Simulation summary

Q: What does r2SCAN give for orthorhombic Bi1 I1 O4 Y4(3 1 1) in Cmmm?
A: The E_surf is 0.65 J/m².

Q: What does r2SCAN give for trigonal Ga3 N2 in P-3m1?
A: The magnetic moment is 0.00 μB/atom.